Simulation summary

harmonic transition-state theory on RPBE//rev-vdW-DF2 gives CHCCH* → CHC* + CH* on Mo(321) a log10 of the forward rate constant in s⁻¹ at 200 °C of 5.2, a log10 of the forward rate constant in s⁻¹ at 300 °C of 6.6, a log10 of the forward rate constant in s⁻¹ at 400 °C of 7.7 and a log10 of the reverse rate constant in s⁻¹ at 300 °C, per site at unit coverages of 2.3.
harmonic transition-state theory on RPBE//rev-vdW-DF2 gives the reaction cyclo[CH(Si)CHCHCHCH]* → (Cp)* + Si* on Si-terminated tetragonal MoSi2(112) a log10 of the forward rate constant in s⁻¹ at 200 °C of 11.4, a log10 of the forward rate constant in s⁻¹ at 300 °C of 11.9 and a log10 of the forward rate constant in s⁻¹ at 400 °C of 12.3.